Within r2SCAN+D4, Hg replacing Na (Hg$_{Na}$) in NaLiZnTe$_{2}$ (space group P3m1, #156) (on 1 of 9 sublattice sites) (remark: doubtful: the moment doesn't fit the electron count, so bands are partly filled on this k-mesh) is found to have a M$_{tot}$ per cell of 0.500 μ_B and a largest local magnetic moment (spin contribution) of 0.158 μ_B.

Within HSE06, the Ca$_{2}$PbSnO$_{6}$(010) surface (space group P2$_{1}$/c, #14) (8.7 Å thick film) is found to have an average distance from each atom to its closest neighbor of 2.077 Å, a film thickness (nucleus to nucleus) of 7.732 Å and a minimum interatomic distance of 1.945 Å.